DFT results

Formula & Space group & Theory & Result \\
\hline
NaP$_4$N$_7$ & C2/c & DFT (r2SCAN) & C44 102 GPa; C55 53.4 GPa; C66 77.7 GPa; C15 4.2 GPa; C25 -21.5 GPa; C35 -17.4 GPa \\
MnTaS$_4$ & P2/m & r²SCAN+rVV10 & C46 -1.3 GPa \\
YCoAg & Cmcm & DFT (r2SCAN) & C44 21.8 GPa; C55 46.3 GPa; C66 24.4 GPa \\
Ca$_2$Pt$_7$AlP$_3$ & I$\bar{4}$m2 & DFT (r2SCAN) & C11 238 GPa; C12 125 GPa; C13 132 GPa; C33 249 GPa; C44 63.9 GPa; C66 45.8 GPa \\